DFT results

## orthorhombic ordered NbW₀.₅Mo₀.₅ (space group Pmmm)
r2SCAN results
DOS within ~0.2 eV of E_F: 0.641 states/eV per atom
Fermi-surface average of v_F: 7.105 10⁵ m/s
Hill-averaged shear modulus G_H: 74.51 GPa
Young's modulus (Voigt–Reuss–Hill average): 202.2 GPa
Voigt-Reuss-Hill Poisson ratio ν_VRH: 0.357
polycrystalline longitudinal elastic wave velocity v_l: 5.378 km/s

## trigonal Au₂ZnGa₂ (space group P3̄m1)
LDA results
DOS within ~0.2 eV of E_F: 0.273 states/eV per atom

## rhombohedral VTiCN (space group R3m)
vdW-DF2 results
DOS within ~0.2 eV of E_F: 0.448 states/eV per atom
Fermi-surface average of v_F: 3.992 10⁵ m/s
unscreened plasma energy averaged over polarisation directions: 4.818 eV
free-carrier plasma energy in the ab plane: 5.221 eV
ħω_p,c: 3.889 eV
bulk resistivity × MFP, directional mean: 9.566 10⁻¹⁶ Ω m²

## trigonal TiTaGaC (space group P3̄m1), under biaxial strain of +1.5% in the (0001) plane
PBEsol results
DOS within ~0.2 eV of E_F: 0.312 states/eV per atom
energy difference ΔE with respect to the unstrained lattice: 6.798 meV/atom
half-trace of the in-plane stress tensor (compression negative): 5.223 GPa

## CoAu2AgIn (space group P3m1)
r2SCAN+rVV10 results
DOS within ~0.2 eV of E_F: 0.375 states/eV per atom
spin polarization ratio near the Fermi energy: -24.10 %
maximum site-projected spin moment: 1.967 μ_B

## Rh2CoAl4 (space group R-3m)
r2SCAN results
DOS within ~0.2 eV of E_F: 0.540 states/eV per atom

## cubic WMnFeAl (space group F4̄3m)
r2SCAN results
DOS within ~0.2 eV of E_F: 0.141 states/eV per atom

## WRuPtNi (space group I-4m2)
PBEsol results
DOS within ~0.2 eV of E_F: 0.925 states/eV per atom
Fermi-surface average of v_F: 3.178 10⁵ m/s
Hill-averaged shear modulus G_H: 140.3 GPa
Young's modulus (Voigt–Reuss–Hill average): 365.9 GPa
elastic stiffness constant C11: 420.1 GPa
elastic stiffness constant C12: 255.0 GPa